DFT results

Crystal	Case	Method	Remark	Result
a-Si₃N₄ with 4.3 NH₂/nm² and 4.3 NH/nm²	reaction N-H* + Ru(cymene)(chd) → N-Ru(chd)(cymene·H)* (Ru(cymene)(chd) = (1,3-cyclohexadiene)(p-cymene)ruthenium), simulation cell cross-section 1.16 nm²	ωB97M-V//r²SCAN+rVV10	r2SCAN+rVV10 missed its lab check on barriers; a lower path may exist; crowded by its periodic images; its edge-sharing tetrahedra may be unusually reactive; one patch of a glass that a learned potential made; the saddle may be that of another motion; the slab has a lower form	energy barrier with respect to the adsorbed state 2.03 eV; transition-state energy relative to the separated reactants 0.85 eV
Si(111) with one F on each top Si atom	etch step (*Si)3SiF + Cl(g) → (*Si)2SiClF + *Si• (Cl• breaking the Si-Si back bond), 1.15 nm^2 surface supercell	r²SCAN+rVV10	this method missed its lab check on barriers; a barrierless path may exist; its electronic state is in doubt; semilocal DFT tends to lower or remove radicals' barriers; the saddle may be that of another motion	E_a from an intermediate 0.33 eV; reverse reaction barrier with an intermediate as the initial state 0.43 eV; overall activation barrier (maximum energy increase from any state to a subsequent one) 0.33 eV
OH-terminated α-cristobalite SiO₂(101), 4.9 single SiOH/nm²	reaction O-Si(nPr)Cl2* + H2O + H2O → O-Si(nPr)Cl(OH)* + HCl + H2O (co-reactant's ligand exchange; following O-H* + Si(nPr)Cl3 → O-Si(nPr)Cl2* + HCl; the grafted Si is bonded to one O of the surface), periodic surface cell, 1.63 nm²	ωB97M-V//r²SCAN+rVV10	r2SCAN+rVV10 missed its lab check on barriers; a higher saddle may lie on the way; a lower path may exist	activation energy with respect to the adsorbed reactant 0.86 eV; transition-state energy relative to the separated reactants -0.26 eV; E_a,rev (from adsorbed products) 0.72 eV; overall activation energy, largest rise from any state to a later one, with desorption included 0.96 eV
Si0.5Ge0.5(100)-(2×1), with one H on each dimer atom	etch step (*Ge)2(*SiH)GeH + H2O(g) → (*Ge)2GeH(OH) + *SiH2 (H2O breaking the Ge-Si dimer bond), 1.22 nm² cell	rev-vdW-DF2//r²SCAN+rVV10	r2SCAN+rVV10 missed its lab check on barriers; one random arrangement of the alloy	reaction barrier with respect to the adsorbed reactant 1.37 eV; transition-state energy relative to the separated reactants 1.17 eV; reverse reaction barrier 1.23 eV; overall activation barrier (maximum energy increase from any state to a subsequent one) 1.37 eV